HSE06 on r2SCAN geometries run on amorphous InGaZnO4 with a low mass density of 5.53 g cm⁻³, in the absence of defects (remark: such values missed their lab check; a learned potential made the glass) finished: site- and sample-averaged magnitude of the quadrupolar coupling C_Q for ¹⁷O (8 quenched samples) = 4.04 MHz, mean absolute ¹⁷O quadrupolar coupling constant C_Q (minimum of 8 quenched samples) = 3.88 MHz, mean ¹⁷O QCC magnitude (C_Q, highest of 8 quenched configurations) = 4.18 MHz, scatter (1σ) of the mean size of the quadrupole coupling C_Q of ¹⁷O (over 8 quenched samples) = 0.13 MHz, mean size of the quadrupole coupling C_Q of ⁶⁷Zn (mean over 8 quenched samples) = 24.4 MHz, mean size of the quadrupole coupling C_Q of ⁶⁷Zn (lowest of 8 quenched samples) = 21.9 MHz